DFT-LDA gives a neutral vacancy on the Ga sublattice in GaInAsSb in Pmn21, orthorhombic (32-atom host supercell, chemical potentials taken from the elemental phases) (remark: doubtful: it includes the strain energy of another functional's geometry) an energy of formation of 2.73 eV.